DFT results

* trigonal VMo2S5Se (P3m1, no. 156): HSE06+D3(BJ) magnetic moment 0.11 μ_B/atom
* In4AlSb5 (Imm2): r2SCAN mean atomic volume 33.9 Å³/atom
* hexagonal Ti-Hf compound Ti3Hf (P6_3/mmc, no. 194): PBEsol density of states within about 0.4 eV of the Fermi energy 1.249 states/eV per atom, ω_max(Γ) of the simulation cell 236.1 cm^-1
* hexagonal gold cobalt telluride AuCoTe2 (P6_3/mmc, no. 194): r2SCAN (remark: doubtful) density of states within about 0.2 eV of the Fermi energy 0.388 states/eV per atom
* orthorhombic Ga3AlP2Sb2 (Pmm2, no. 25): LDA polycrystalline shear wave velocity 2.953 km s⁻¹, Θ_D (elastic) 340.2 K
* orthorhombic Hf-Al compound HfAl5 (Cmmm, no. 65), +2% [001] uniaxial strain, lateral dimensions fixed: HSE06 min. optical phonon freq. at Γ (imag. as negative) 148.7 cm^-1
* monoclinic Ba4PI4Br (C2/m, no. 12), ε_biax = -0.8% in the (100) plane: revPBE0 theoretical smallest direct gap 3.160 eV
* CoNiCd2 (P4/mmm): r2SCAN+SOC density of states within about 0.2 eV of the Fermi energy 0.746 states/eV per atom